First-principles data

[r²SCAN+rVV10] AgNO3 [Pbca], (001) surface: γ_surf = 0.4 J m-2
[r2SCAN] triclinic Ir15 La16 O48 Tb1(11-1) [P1] (remark: may be polar): γ_surf = 1.4 J m-2